Calculated properties

Formula	Case	Functional	Remark	Quadrupole coupling C_Q of ⁷¹Ga [MHz]
amorphous indium gallium zinc oxide with an atomic ratio of In:Ga:Zn = 1:1:2	Ga atom (bonded to 4 O; 3.82 Å from the defect) at an O vacancy holding one H (charge -1; as H on metal; the missing O was bonded to 2 In and 2 Zn; nearest metals Zn at 1.7 Å, Zn at 2.0 Å, In at 2.1 Å, In at 2.1 Å and In at 3.1 Å)	HSE06 on r²SCAN geometries	such values missed their lab check; a learned potential made the glass; it may ionize in a larger cell; metals trap two of the electrons, and in HSE06 such forms are almost never as stable as charge +1	15.9